Calculated properties

At the EAM (force field) level, the (110) surface of Au3Cu2 (space group I4/mmm) (4.0 Å film) shows a surface energy σ of 1.49 J m-2. Measurements on Cu0.4Au0.6 (alloy) find a mean surface energy of 0.91 J/m² (1123 K).

According to PBEsol, Ni2GeSi (space group Pmc21) has an average DOS within approximately ±0.2 eV of the Fermi level of 0.279 states/eV per atom.

According to PBEsol, KCuTe (space group P-6m2) has an elastic Debye temperature θD of 228.8 K.

At the HSE06 level, a neutral lithium interstitial (Liᵢ) in Cd₂HfSnO₆ (space group R3, No. 146) (30-atom cell, from the pure elements) (remark: doubtful: it includes the strain energy of another functional's geometry) shows a formation energy E_f of 0.95 eV.

At the PBEsol level, a sodium substitutional on strontium (NaSr) in strontium peroxide (SrO₂) (space group Cmcm, No. 63) (1 in 16) shows a computed largest gap near EF of 2.515 eV and a computed energy gap between occupied and unoccupied states of 0.000 eV.

According to r2SCAN, Ca₂FeN₂ (space group C2/m, No. 12) (remark: not the ground state) has a volume of 15.2 Å^3/atom.

At the HSE06 level, the (110) surface plane of Zr₃PtN (space group Cmcm, No. 63) (12.8 Å film) shows a computed Eg of 0.00 eV.

According to PBEsol, a copper substitutional on zinc (CuZn) in MgHg₂Zn₂Se₅ (space group I4̄m2, No. 119) (1 in 10) has a ΔE_sub of 1.50 eV.